Calculated properties

hybrid DFT (HSE06) run on interstitial H near the interface of HfSiO4 on Si(001), 0.1 Å into the Si from interface 2, the lower (001) face of Si against HfSiO4, bonded to 1 O at charge +1, bonded to 1 Si at charge -1 (remark: one site in one model; its rebonding leaves an atom further out short of a bond; this method missed its lab check) finished: isotropic Si-29 hyperfine coupling of the atom with the most spin (charge state 0) = -222.7 MHz
hybrid DFT (HSE06) run on a Si vacancy near the interface of SiO2 on Si0.75Ge0.25(110) strained to Si, 8.5 Å into the Si0.75Ge0.25 from interface 2, at a site bonded to 1 Ge + 3 Si (remark: one site in one model; this method missed its lab check) finished: isotropic Si-29 hyperfine coupling of the atom with the most spin (charge state -1) = -414.5 MHz
hybrid DFT (HSE06) run on O vacancy near the nitrided SiO₂/Si(001) interface, z = 2.7 Å into a-SiO₂ (z = 0 at interface 1), bonding neighbors: 2 Si (remark: one site in one model; this method missed its lab check) finished: isotropic Si-29 hyperfine coupling of the atom with the most spin (charge state +1) = -907.7 MHz